Calculated properties

Calculations on the Si/Ti-terminated (0001) face of Ti5Si3 with one ruthenium atom substituted at a top-layer silicon site with BEEF-vdW on rescaled rev-vdW-DF2 geometries (remark: the same calculation in rev-vdW-DF2 missed its lab check on pure metals) yield a reaction energy ΔE for host + Ru(s) → Ru-substituted host + Si(s) of 1.08 eV. With rev-vdW-DF2, we obtain for H filling a single Ni vacancy 0.7 Å beneath the δ-Ni2Si(100) surface with Ni termination (b < a < c setting, H off-centre in the vacancy, vacancy formation included) (remark: this method missed its lab check on pure metals; the clean slab may be magnetic) a ΔE_sub for H replacing Ni, gas-phase ½ H2 and ferromagnetic solid Ni references of 0.62 eV. With PBEsol on r2SCAN geometries, we obtain for hafnium in place of an tantalum atom in amorphous Ta50N32O18 (averaged over the different sites) (remark: not checked against measurements; a learned potential made the glass) a substitution energy relative to bulk Hf and bulk Ta of -0.66 eV. With BEEF-vdW on rescaled rev-vdW-DF2 geometries, we obtain for N-terminated ε-TaN(10-11) with one Ta atom 0.9 Å below the surface replaced by Pd (remark: the same calculation in rev-vdW-DF2 missed its lab check on pure metals; a host atom moved far off its site) a reaction energy ΔE for host + Pd(s) → Pd-substituted host + Ta(s) of 1.77 eV and a segregation energy ΔE_seg referenced to a like site 3.3 Å beneath the surface (negative values favour this site) of -1.79 eV. With r2SCAN+rVV10 on rescaled rev-vdW-DF2 geometries, we obtain for Sc substituting for one Ir atom 0.7 Å beneath the stepped Ir(211) surface (remark: the same calculation in rev-vdW-DF2 missed its lab check on pure metals) a reaction energy ΔE for host + Sc(s) → Sc-substituted host + Ir(s) of -3.24 eV and a segregation energy ΔE_seg referenced to a like site 4.6 Å beneath the surface (negative values favour this site) of -1.15 eV. Calculations on silver in place of an molybdenum atom in amorphous Mo2C (averaged over the different sites) with PBEsol on r2SCAN geometries (remark: not checked against measurements; a learned potential made the glass) yield a substitution energy relative to bulk Ag and bulk Mo of 1.88 eV. Calculations on silver in place of an titanium atom in amorphous Ru50Ti50 (averaged over the different sites) with RPBE on r2SCAN geometries (remark: not checked against measurements; a learned potential made the glass; only 1 site gave a value) yield a substitution energy relative to bulk Ag and bulk Ti of 1.69 eV. With RPBE on r2SCAN geometries, we obtain for germanium in place of an tantalum atom in amorphous Ta4N (averaged over the different sites) (remark: not checked against measurements; a learned potential made the glass) a substitution energy relative to bulk Ge and bulk Ta of 0.54 eV. With r2SCAN+rVV10 on rescaled rev-vdW-DF2 geometries, we obtain for Cu substituting for one Si atom at a depth of 5.0 Å in Si/Ti-terminated TiSi(210) (cell axes ordered b < c < a) (remark: the same calculation in rev-vdW-DF2 missed its lab check on pure metals) a reaction energy ΔE for host + Cu(s) → Cu-substituted host + Si(s) of 1.37 eV. With r2SCAN+rVV10 on rescaled rev-vdW-DF2 geometries, we obtain for Rh in place of one Ru atom 2.1 Å below the Ru(0001) surface (remark: the same calculation in rev-vdW-DF2 missed its lab check on pure metals) a reaction energy ΔE for host + Rh(s) → Rh-substituted host + Ru(s) of 0.17 eV and a segregation energy ΔE_seg referenced to a like site 4.2 Å beneath the surface (negative values favour this site) of 0.22 eV. Calculations on Ir substituting for one Si atom at a depth of 4.5 Å in Mo/Si-terminated tetragonal MoSi2(110) with rev-vdW-DF2 (remark: this method missed its lab check on pure metals) yield a reaction energy ΔE for host + Ir(s) → Ir-substituted host + Si(s) of 2.79 eV. Calculations on a single substitutional H impurity in the surface plane of Rh(100) (including vacancy formation, with H sitting at the side of the vacancy) with BEEF-vdW on rescaled rev-vdW-DF2 geometries (remark: the same calculation in rev-vdW-DF2 missed its lab check on pure metals; metastable, as the impurity lies lower away from the site) yield a substitution energy E_sub, H on Rh site, μ_H = ½ μ(H2, gas), μ_Rh = μ(bulk Rh) of 0.65 eV and a segregation energy ΔE_seg referenced to a like site 3.7 Å beneath the surface (negative values favour this site) of -1.25 eV. With BEEF-vdW on rescaled rev-vdW-DF2 geometries, we obtain for S in place of one Co atom 4.1 Å below the Al/Co-terminated CoAl(110) surface (remark: the same calculation in rev-vdW-DF2 missed its lab check on pure metals) an E_sub (S vs. H2S(g) − H2(g), Co vs. FM solid Co) of 2.96 eV.